Simulation summary

Crystal & Space group & Theory & Mean atomic volume [A^3/atom] \\
\hline
RbKMgCl4 & I4mm, No. 107 & DFT-PBEsol & 28 \\